TiAu (P4/mmm, no. 123) / r2SCAN meta-GGA / resistivity–mean free path product along the worst axis 9.46 ×10⁻¹⁶ Ω m²